crystal & symmetry & system & method & remark & result \\
\hline
clean (0001) facet of Ru & - & RuO4 adsorbed on a full inhibitor layer of methanesulfonic acid (bound by MeSO3H → CH3SO3* + ½ H2; 5.7 per nm²), less one molecule per cell,, 1.57 nm² cell, gas at 10 Pa & transition-state theory on r2SCAN+rVV10 & not checked against measurements; with estimated vibrations & base-10 logarithm of the equilibrium fractional coverage of the intact adsorbate at 250 °C, without reactions 0.0 \\
amorphous SiO2 with 4.1 OH per nm² & - & reaction O-H* + RuCp2 → O-Ru(C5H5)* + CpH (RuCp2 = bis(cyclopentadienyl)ruthenium) at a full inhibitor layer of (dimethylamino)trimethylsilane (bound by SiMe3(NMe2) + H* → SiC3H9* + C2H7N; 2.8 per nm²), less one molecule per cell,, 1.45 nm² cell & r2SCAN+rVV10 & not checked against measurements; one patch of a glass that a learned potential made; the slab has a lower form & transition-state energy relative to the separated reactants 1.50 eV; activation barrier relative to the adsorbed state 2.20 eV; inhibitor-induced shift in transition-state energy (inhibited minus uninhibited surface, each at its best site) 0.92 eV; reaction energy from the separated reactants to the adsorbed products 0.49 eV; reaction energy from the separated reactants to the separated products 2.04 eV \\
InGaZnO$_{4}$ in the amorphous phase & - & O atom (bonded to 1 In, 2 Ga and 1 Zn; 3.63 Å from the defect) at interstitial H (charge -1; as a hydroxyl; nearest metals Ga at 2.5 Å, Ga at 2.7 Å, In at 2.8 Å, Ga at 3.2 Å and Zn at 3.2 Å) & r²SCAN & such values missed their lab check; a learned potential made the glass; it may ionize in a larger cell; metals trap two of the electrons, and in HSE06 such forms are almost never as stable as charge +1; includes a lasting rearrangement of the glass & ¹⁷O C_Q -2.35 MHz; asymmetry η$_{Q}$ of the quadrupole coupling tensor 0.26 \\
CuAl2 & I4/mcm & free-standing 0.57 nm thick (110) film, 5 atomic layers, both faces Al-terminated and cut 1.35 Å above the next Al layer, with 4.9 Cl atoms/nm² adsorbed in an ordered layer on the top face, 300 K, current along [1-1-1] & PBEsol on rescaled r2SCAN geometries & not checked against measurements & ballistic-limit G/W (chemical potential shift Δμ = -0.2 eV) 4.90 G₀/nm; ballistic-limit G/W (chemical potential shift Δμ = -0.1 eV) 5.49 G₀/nm; ballistic-limit G/W (chemical potential shift Δμ = +0.1 eV) 5.66 G₀/nm; ballistic-limit G/W (chemical potential shift Δμ = +0.2 eV) 4.76 G₀/nm \\
intermediate in the aqueous cleavage of the Si-C bond of Si(OH)2F-CH3 (a cluster model of a low-k organosilicate) by F⁻ & - & 3 further explicit waters, etchant at 1 mol/L, associative path; at this point: adduct & B3LYP-D4/C-PCM & - & Si-C bond distance (bond to the leaving group) 1.872 Å \\
W_3/1T-HfS$_{2}$ (monolayer) & - & lowest heaped or upright form & r2SCAN+rVV10 & - & shortest W-W distance in the cluster 2.34 Å; nearest-neighbour distance to surface S 2.33 Å; Bader charge transfer from the cluster to the support (positive when the cluster loses electrons) 1.42 e; Hirshfeld net spin population N↑ − N↓ of the cluster 0.0 μ_B; metal–support adhesion energy of the whole cluster, with the free cluster held in its adsorbed shape (positive if bound) 6.64 eV \\
Ru interstitial in hydrogenated amorphous silicon carbonitride (a-SiCN:H, 39 at.% H) & - & mean over cells' lowest sites & HSE06 on r2SCAN geometries & not checked against measurements; the glass is a bond-switching model & (+/2+) charge transition level above the VBM 1.15 eV; (0/+) charge transition level above the VBM 1.60 eV; (−/0) charge transition level above the VBM 3.24 eV \\
polar orthorhombic (Pca21) Hf0.5Zr0.5O2 with Y on 6.25% of the cation sites, compensating vacancies on 1.56% of the O sites and uncompensated vacancies on 1.56% of the O sites & - & stress-free, one quasi-random Hf15Zr15Y2O62 cell, single domain, axis 1 the long one and 3 along the polarization as counted from fluorite & r2SCAN+rVV10 & not checked against measurements & elastic constant C$_{11}$ 365 GPa; elastic constant C$_{22}$ 379 GPa; elastic constant C$_{33}$ 369 GPa; elastic constant C$_{23}$ 125 GPa; elastic constant C$_{13}$ 114 GPa; elastic constant C$_{12}$ 147 GPa \\
In-Pb-Bi compound In$_{4}$PbBi$_{3}$ & I4/mcm & r2SCAN structure & r2SCAN + Boltzmann transport with a constant mean free path & this method missed its lab check; without dispersion, so weakly bound layers or chains may lie too far apart; so anisotropic that a polycrystal's value can lie far from the mean & low-field Hall coefficient R$_{0}$ for H ∥ a at T = 295 K 11.8 ×10⁻¹⁰ m³/C; ordinary Hall coefficient R$_{0}$ in the low-field limit (T = 295 K, H ∥ c, negative for electrons) 3.45 ×10⁻¹⁰ m³/C; ordinary Hall coefficient R$_{0}$ in the weak-field limit at 295 K, averaged over directions (negative for electron-like carriers) 9.01 ×10⁻¹⁰ m³/C \\
an isolated pair of neutral Cd and Os atoms & - & lowest electronic state found, spin-unrestricted & scalar-relativistic r2SCAN & - & net number of unpaired electrons at 1.1 Å 2; net number of unpaired electrons at 1.2 Å 2; net number of unpaired electrons at 1.3 Å 2; net number of unpaired electrons at 1.4 Å 2; net number of unpaired electrons at 1.6 Å 2; net number of unpaired electrons at 1.8 Å 2 \\
bond-breaking step that turns adsorbed CH$_{2}$ into adsorbed CH plus hydrogen adatom on Al/Sc-terminated Al$_{3}$Sc(111) & - & - & optB88-vdW//rev-vdW-DF2 & the same calculation in rev-vdW-DF2 missed its lab check & forward barrier E$_{a}$,fwd, referenced to the adsorbed reactant 1.29 eV \\
dissociation step *Al(CH$_{3}$)$_{3}$ → *Al(CH$_{3}$)$_{2}$ + *CH$_{3}$ on the (110) facet of W & - & - & rev-vdW-DF2 & this method puts whole depositions too far uphill & reaction energy relative to isolated adsorbed species, without coadsorbate interactions -0.66 eV \\
sapphire (Al$_{2}$O$_{3}$) & - & In dopant on an Al site (InAl), charge -2, In relaxed off the site, no free-carrier scattering, averaged over directions & PBEsol (partly with r2SCAN force constants) + T-matrix and Boltzmann transport & the same calculation in r2SCAN missed its lab check on dopants that give free carriers; the defect's scattering is probably a little low; may not be converged in the phonon mesh & n$_{defect}$ for a 10% reduction in κ$_{L}$ at 300 K 1.4e+19 cm⁻³; n$_{defect}$ for a 50% reduction in κ$_{L}$ at 300 K 2.3e+20 cm⁻³ \\
amorphous InGaO_x (In/Ga = 1/2) & - & O atom (bonded to 2 In and 1 Ga at 1.91 to 2.23 Å), defect-free, quenched sample 1 & r2SCAN with semicore states & such values missed their lab check; a learned potential made the glass & ¹⁷O C_Q 4.94 MHz \\
SiH3(NMe2) adsorbed on bare rutile SnO2(110) & - & coverage 0.78 per nm², intact & RPBE-D3//r2SCAN+rVV10 & not checked against measurements; depends on the slab's thickness; at best metastable, as a reacted form is lower in r2SCAN+rVV10 & energy of adsorption, negative when adsorption is favorable -1.36 eV \\
isolated S adatom on a freestanding 2H-phase MoS$_{2}$ monolayer biaxially stretched by 4% & - & - & rev-vdW-DF2 & not checked against measurements & binding energy of the free neutral atom to the sheet (positive if bound) 2.18 eV \\
reaction Mo(N(CH3)2)(NH2)* → Mo(N(CH3)2)(NH)* + H* on Mo/N-terminated β-Mo2N(001) & - & - & r2SCAN+rVV10//rev-vdW-DF2 & this method puts whole depositions too far uphill & reaction energy relative to isolated adsorbed species, without coadsorbate interactions -0.04 eV \\
unsupported (101) nanosheet comprising 4 cationic layers of orthorhombic Pca21-Hf$_{0.5}$Zr$_{0.5}$O$_{2}$ & - & polar axis c, Hf and Zr in alternate planes, bare & HSE06 on r2SCAN+rVV10 geometries & not checked against measurements; includes the effect of the field from its faces' net charge & surface excess energy per unit area relative to the parent crystal, averaged over both sides 1.690 J/m^2; energy with respect to the bulk monoclinic (P21/c) phase 1037.2 meV per cation \\
hexagonal La$_{2}$O$_{3}$ & P-3m1 & interstitial Co diffusion, path: the lowest for long-range travel within one plane, charge 0 & HSE06 & a rival form or path lies close; the supercell may bias an open shell's anisotropy; not checked against measurements & biaxial strain sensitivity of the activation energy for migration, (001) plane, tension positive 163 meV/%; min. dE_m/dε over orientations (uniaxial stress ∥ [100], tensile ε > 0) 2 meV/%; largest (most positive) strain coefficient of the migration energy among orientations, under uniaxial tension along [100] 70 meV/% \\
hydrogenated amorphous silicon nitride (SiN:H) with 20% H (modelled as Si44N62H26) & - & reaction Si-N + H2S → Si-SH + H-N of one molecule with one Si-N bond, at one 1.79 Å bond picked for a low transition state, for a low product and as typical, with the attacked Si bonded to 1 H and 3 N, and the leaving N to 1 H and 2 Si at angles of 109° and 136° to the bond & transition-state theory on r2SCAN+rVV10 & not checked against measurements; the glass is a bond-switching model; no tunnelling or back reaction & log10 of the pre-exponential factor in s⁻¹ at 25 °C, including the zero-point contribution 13.7; log10 of the reaction rate constant k in s⁻¹ at 400 °C, starting from the molecular precursor state beside the bond 11.8; log10 of the pre-exponential factor in s⁻¹ at 400 °C, including the zero-point contribution 13.1; log10 of the reaction rate constant k in s⁻¹ at 900 °C, starting from the molecular precursor state beside the bond 12.2; log10 of the pre-exponential factor in s⁻¹ at 900 °C, including the zero-point contribution 13.0 \\
bare anatase TiO2(101) & - & ordered monolayer of the thiol C2H6S (R-SH → RS* + H*, R = ethyl, H* on a surface anion) & optB88-vdW on rev-vdW-DF2 geometries & this kind of calculation missed its lab check; at one density or more, protons moved, so the layer isn't quite the equation's product & most favourable monolayer density in terms of energy per molecule (of 2.58, 3.45 and 5.17) 2.58 molecules/nm² \\
gas-phase dissociative ionization e⁻ + SnEt3 → SnEt2⁺ + C2H5 + 2 e⁻ & - & - & ωB97M-V//ωB97X-D3(BJ) & not checked against measurements & thermodynamic threshold (T = 0 K) 8.90 eV \\
clean (110) facet of Mo & - & reaction Hf(NMe2)4 → Hf(NMe2)3* + NMe2* (Hf(NMe2)4 = tetrakis(dimethylamido)hafnium) at a full inhibitor layer of butanal (bound by butanal → C4H7O* + ½ H2; 5.9 per nm²), 1.54 nm² cell, gas at 10 Pa & transition-state theory on optB88-vdW//r2SCAN+rVV10 & not checked against measurements; from a constrained structure, not a true saddle; the final products' energy is unknown; with estimated vibrations & common logarithm of the net per-site reaction rate in s⁻¹ at 150 °C, competition from other reactions ignored -66.7; common logarithm of the net per-site reaction rate in s⁻¹ at 250 °C, competition from other reactions ignored -55.2; common logarithm of the net per-site reaction rate in s⁻¹ at 350 °C, competition from other reactions ignored -47.3 \\
YF$_{3}$(s) & Pnma & etch reaction YF3(s) + 2 CH4(g) → YF(CH3)2(g) + 2 HF(g) & r2SCAN+rVV10 & - & overall ΔE per removed atom 10.31 eV \\